Calculated properties

optB88-vdW//r2SCAN+rVV10 predicts that the reaction SiMe2(C2H4CF3)(NMe2) → SiMe2(C2H4CF3)* + NMe2* (SiMe2(C2H4CF3)(NMe2) = (dimethylamino)dimethyl(3,3,3-trifluoropropyl)silane) on clean Ru(0001) (1.01 nm² cell) (remark: not checked against measurements) has a reaction energy (from the separated reactants to the adsorbed products, with the surface annealed) of -1.81 eV.
ωB97M-V//ωB97X-D3(BJ) predicts that gaseous Al(OSiH3) (name: (siloxo)aluminium) (remark: not checked against measurements) has a vertical ionization energy of 9.20 eV and an adiabatic ionization energy of 9.00 eV.
PBEsol at r2SCAN's lattice predicts that F on the O site adjacent to P on the Si site in low quartz (silica) (charge 0, C1 symmetry, local vibrational mode: the 2nd highest of 3, mainly a stretch of Si-F, in a phonon gap) (remark: its lab check passed, but had no case like this) has a harmonic wavenumber of 924 cm-1.
transition-state theory on rev-vdW-DF2//r2SCAN+rVV10 gives the reaction [C2H3O2]* + WCl5 → Cl* + [C2H3O2]WCl4 at a full inhibitor layer of acetic acid (bound by AcOH + NH2* → C2H3O2* + NH3; 4.3 per nm²), less one molecule per cell, on a-Si3N4 with 4.3 NH2/nm² and 4.3 NH/nm² (1.16 nm² cell, gas at 10 Pa) (remark: not checked against measurements; its edge-sharing tetrahedra may be unusually reactive; one patch of a glass that a learned potential made; the slab has a lower form; with estimated vibrations) a log10 of the rate constant of the reaction from the adsorbed state in s⁻¹ (400 °C) of -1.4.
ωB97M-V//ωB97X-D3(BJ) predicts that the GaCl⁻ + F dissociation channel of isolated GaFCl⁻ (remark: not checked against measurements) has a dissociation energy at 0 K of 5.89 eV.
RPBE on PBEsol geometries gives Ta on Rh's site at the 1/2⟨110⟩ 60° dislocation in Rh (space group Fm-3m) (Burgers vector 1/2⟨110⟩, line along ⟨110⟩, glide plane (111), one defect per 8.0 Å of line) (remark: the same calculation in r2SCAN missed its lab check in other metals) a binding energy to the dislocation (positive if they attract) of 0.35 eV.
optB86b-vdW on r2SCAN geometries gives Na diffusion via vacancies in tetragonal titanium trialuminide (space group I4/mmm) (on Al's site, paired with a vacancy of Al) (remark: the same calculation in r2SCAN missed its lab check; an upper bound) an activation energy of diffusion at a fixed vacancy concentration of 0.85 eV.
r2SCAN+rVV10 predicts that a lone Cu atom adsorbed on H-covered Si(100)-2×1 (two H per dimer, one on each Si atom) (remark: this method missed its lab check on metal adatoms; the adatom is metastable, as it's lower once it enters or rearranges the surface; may depend on the cell and k-mesh) has an adsorption energy from the free atom (negative if bound) of -1.797 eV.
r2SCAN+rVV10 gives initially clean a-HfO2 with substitutional S_O at an areal density of 7.5 nm⁻² (1.20 nm² cell) (remark: a rebuilt layer, which a real surface needn't reach; one patch of a glass that a learned potential made; the slab may be too thin) a shift of the vacuum level from the unmodified surface (against the potential deep in the slab) of 1.10 eV.
LAK with a full core hole on r2SCAN geometries predicts that an O atom (of a hydroxyl; neighbours In at 2.14 Å (which has 4 O), In at 2.25 Å (6 O), In at 2.40 Å (6 O); H at 0.990 Å; 0.99 Å from the defect) at interstitial H (charge +1; as a hydroxyl; nearest metals In at 2.6 Å, In at 2.7 Å, In at 2.8 Å, Ga at 2.8 Å and In at 3.0 Å) in a-In–Ga–Zn–O with cation ratio In:Ga:Zn = 3:1:1 (1 eV broadening, energy scale calibrated to ZnO's measured peak) (remark: such values missed their lab check; a learned potential made the glass) has an onset of the O K-edge absorption (where the cross-section reaches 0.25 Mb) of 533.32 eV, a centroid of the O K-edge absorption (over 528 to 548 eV) of 539.10 eV, a peak energy of the O K-edge absorption (1st of 2 peaks) of 535.1 eV and a peak energy of the O K-edge absorption (2nd of 2 peaks) of 538.6 eV.
ωB97M-V//r2SCAN+rVV10 gives Si(nPr)Cl3 adsorbed on Si0.5Ge0.5(100)-(2×1), with one H on each dimer atom (coverage 0.82 per nm², intact) (remark: not checked against measurements; one random arrangement of the alloy) an adsorption energy (negative if bound) of -0.54 eV.
harmonic transition-state theory on r2SCAN+rVV10//rev-vdW-DF2 gives the surface reaction Mo(C2H5)F5_ads → MoF5_ads + C2H5_ads over Mo(110) (remark: the same calculation in rev-vdW-DF2 missed its lab check on barriers; only an estimate, as no saddle converged; a reactant or product has no intact minimum) a log10 of the backward rate constant in s⁻¹ (300 °C, per site at unit coverages) of 1.2.
r2SCAN+rVV10 + harmonic transition-state theory on rescaled r2SCAN geometries and vibrations gives H(i) diffusion in cubic vanadium (space group Im-3m) (no tunneling, under 1 bar of H2, as if the solution stayed dilute and no compound formed) (remark: the same calculation in r2SCAN missed its lab check on activation energies; run without spin, though r2SCAN would give the crystal moments; rough, as the barrier is comparable to kT; beyond the dilute limit, so only a formal value) a log10 of the permeability in atoms/(m s) (100 °C) of 24.1, a log10 of the permeability in atoms/(m s) (400 °C) of 21.9 and a log10 of the permeability in atoms/(m s) (800 °C) of 20.9.
DFT-r2SCAN gives cleavage fracture on (100) planes in cubic carbon (space group Fd-3m) (cut between atomic planes 0.89 Å apart) a largest atomic magnetic moment (at a rigid opening of 1.9 Å) of 0.23 μB, a largest atomic magnetic moment (at a rigid opening of 2.6 Å) of 0.21 μB, a largest atomic magnetic moment (at a rigid opening of 3.6 Å) of 0.22 μB and a largest atomic magnetic moment (rigidly separated, far apart) of 0.22 μB.
DD-PBE0 gives a hole-induced peroxide defect (self-trapped holes, net charge +2) in amorphous In-Ga-Zn oxide of atomic ratio In:Ga:Zn = 1:3:6 (on atoms within a few Å of an O site at the top of the valence band, originally bonded to Ga at 1.86 Å, Zn at 1.92 Å, In at 2.11 Å) (remark: a learned potential made the glass; not checked against measurements, and a related check on crystals missed; a single hole may be bound too weakly; one site in one model; a lower form of another sort isn't counted) an effective correlation energy U of -0.30 eV.
HSE06 + Boltzmann transport with a constant mean free path gives hexagonal BaAg5 (space group P6/mmm) (r2SCAN structure) (remark: the same calculation in r2SCAN missed its lab check; a component's sign depends on the scattering that is assumed; so anisotropic that a polycrystal's value can lie far from the mean) an ordinary weak-field Hall coefficient at 295 K (negative if electron-like) (field along a) of -1.34 ×10⁻¹⁰ m³/C, an ordinary weak-field Hall coefficient at 295 K (negative if electron-like) (field along c) of -6.92 ×10⁻¹⁰ m³/C and an ordinary weak-field Hall coefficient at 295 K (negative if electron-like) (averaged over directions) of -3.20 ×10⁻¹⁰ m³/C.
r2SCAN with HSE06 band edges predicts that Hf on the Ti site in cubic strontium titanate has an only stable charge of 0.00 e.
scalar-relativistic r2SCAN gives a single gas-phase pair of neutral Rb and Ta atoms (lowest electronic state found, positive if the Ta end is positive) a dipole moment (1.4 Å apart) of -0.64 D, a dipole moment (1.5 Å apart) of -0.96 D, a dipole moment (1.6 Å apart) of -1.40 D, a dipole moment (1.8 Å apart) of -2.57 D, a dipole moment (2 Å apart) of -4.18 D and a dipole moment (2.2 Å apart) of -6.16 D.
r2SCAN+rVV10 gives rutile TiO2 with 1 Y for Ti and 1 F for O in 16 formula units (lowest arrangement found, stress-free, space group Cm) (remark: not checked against measurements; the rutile cell can't hold a distortion that may lower it) a share of O in the valence band edge of 0.97 and a share of Ti in the conduction band edge of 0.96.
r2SCAN+rVV10 on r2SCAN geometries gives an additional lanthanum atom in an amorphous SiBCN matrix containing 8% hydrogen (charge +3, Fermi level at mid-gap, mean over cells' lowest sites) (remark: not checked against measurements; the glass is a bond-switching model; the guest binds to a flaw of the glass in some cells; the glass settled further in some cells) a solution energy (against bulk La) of -2.13 eV and a solution energy (against a free La atom) of -6.35 eV.
LDA on r2SCAN+rVV10 geometries predicts that a free-standing (100) slab of monoclinic (P21/c) Hf0.5Zr0.5O2 with 6 cation layers (Hf and Zr in alternate planes, 1×2 cell, bare) (remark: not checked against measurements) has a surface energy (mean of both faces) of 1.92 J/m2, an energy relative to the bulk monoclinic (P21/c) phase of 547.3 meV per cation and a magnitude of the difference between its faces' vacuum levels of 0.00 eV.
ωB97M-V//ωB97X-D3(BJ) predicts that the gas-phase ion-pair formation e⁻ + BMe2(OSiMe3) → BMe(OSiMe3)⁺ + CH3⁻ + e⁻ (remark: not checked against measurements) has a thermochemical threshold energy at 0 K of 9.26 eV.
RPBE on rescaled r2SCAN geometries predicts that an unsupported nanowire of diameter 0.63 nm with its axis along [110], made of cubic tantalum (space group Im-3m) (8 atoms per repeat) (remark: not checked against measurements) has an excess energy over the bulk crystal (0 K) of 1.827 eV/atom and an excess energy per nominal surface area (0 K) of 2.49 J/m².
scalar-relativistic LDA predicts that an isolated pair of neutral K and Sn atoms (lowest electronic state found, head-on collision, by centre-of-mass energy) (remark: not checked against measurements) has a distance of closest approach (at 1000 eV) of 0.597 Å and a distance of closest approach (at 3000 eV) of 0.4043 Å.
HSE06 on r2SCAN geometries predicts that an H atom (of a hydroxyl; nearest O at 0.980 and 1.93 Å; its O has In at 2.11 Å (which has 6 O), In at 2.14 Å (6 O)) at interstitial H (charge +1; as a hydroxyl; nearest metals In at 2.6 Å, Zn at 2.6 Å, In at 2.6 Å, Ga at 2.7 Å and Zn at 2.9 Å) in non-crystalline InGaZnO4 formed by cooling at 3 kelvin per picosecond (remark: such values missed their lab check, which had only other elements; a learned potential made the glass; includes a lasting rearrangement of the glass) has a quadrupole coupling C_Q of ²H of 0.248 MHz and a field-gradient asymmetry η of 0.10.
PBE0-D3(BJ)//ωB97X-D3(BJ) predicts that the gas-phase protolysis TiI4 + N2H4 → Ti(NH2NH)I3 + HI (remark: the same calculation in ωB97M-V missed its lab check on activation energies) has a transition-state enthalpy at 298 K (relative to the separated reactants, singlet path, step 2 of 2) of -31.0 kJ/mol.
PBE0-D3(BJ) on r2SCAN+rVV10 geometries predicts that the reaction Si-N + H2 → Si-H + H-N of one molecule with one Si-N bond in hydrogenated amorphous silicon carbonitride (SiCN:H) with 39% H (modelled as Si36N22C28H54) (at one 1.77 Å bond picked as typical, with the attacked Si bonded to 1 N and 3 C, and the leaving N to 3 Si at angles of 113° and 119° to the bond) (remark: barely checked against measurements; the glass is a bond-switching model; probably about 0.2 eV too low, to judge by coupled cluster on molecules; the highest of 2 saddles) has a transition-state energy (relative to the free gas and the empty glass) of 2.57 eV and an activation barrier (from the molecule's lowest state beside the bond) of 2.69 eV.
PBE0-D3(BJ)/SMD//B3LYP-D4 predicts that the wet-etch step in which HF and H3O⁺ in water jointly break the Si-N bond of the SiCN cluster model Si(CH3)(NH2)2-NHSiH3 (3 further explicit waters, etchant at 1 mol/L, its parts already together, associative path) (remark: this method missed its lab check; probably overstates the barrier, as another protonated group would leave first; another path, with a much lower barrier, may be taken instead; ωB97M-V's Si-N barriers are far below those from measured etch rates) has a Gibbs energy barrier at 25 °C (largest rise from the reactants or any minimum reached first) of 43.5 kJ/mol and a log10 of the Eyring rate per bond in s⁻¹ (25 °C, 1 mol/L of preassociated etchant) of 5.2.
PBE0-D3(BJ)//ωB97X-D3(BJ) predicts that the complex of RuH(O)F3 with AlH2F formed when RuOF4 and AlH3 exchange ligands in the gas phase (singlet) (remark: not checked against measurements) has an enthalpy at 298 K relative to the separated reactants of -323.2 kJ/mol.
r2SCAN-D4//rev-vdW-DF2 predicts that gaseous Cr2F4O4 in the saturated vapor over solid CrO2F2 (layered structure, space group P21/c, 4 formula units per primitive cell) (remark: the same calculation in rev-vdW-DF2 missed its lab check on differences between like compounds; melting and decomposition are ignored; the volume may be wrong, to judge by measurements; the crystal's bond lengths may be wrong, to judge by measurements) has a mole fraction (at the temperature where the vapor pressure is 1 Torr) of 8.3e-22.
DFT (LDA) gives wurtzite AlN alloyed with Gd at 8.33% of the cation sites ((0001) film at +3% biaxial strain, one quasi-random Al44Gd4N48 cell, uniform polarization reversal through the layered hexagonal structure) (remark: not checked against measurements) a switching barrier of 190.4 meV per formula unit and an energy of the reversed state relative to the start, with the dopants left in place of 0.6 meV per formula unit.
transition-state theory on rev-vdW-DF2//r2SCAN+rVV10 (no better than guessing on published processes) predicts that the initial uptake of HfCl4 after the inhibitor isopropanol (100 Pa; a layer with a one-molecule gap in each cell wherever it stays) on bare W(110) against amorphous Si3N4 having 4.3 NH2 and 4.3 NH sites per nm² (precursor at 10 Pa) (remark: this method missed its lab check on sticking probabilities; first steps on ideal surfaces, not a film's selectivity; one patch of a glass that a learned potential made; the slab has a lower form; this approach missed its lab check on selectivity; uptake on Si3N4 is rough; uptake on W(110) is rough) has a log10 of the uptake rate on W(110) over that on Si3N4 (150 °C) of 0.0, a log10 of the uptake rate on W(110) over that on Si3N4 (250 °C) of 0.0 and a log10 of the uptake rate on W(110) over that on Si3N4 (350 °C) of -0.6.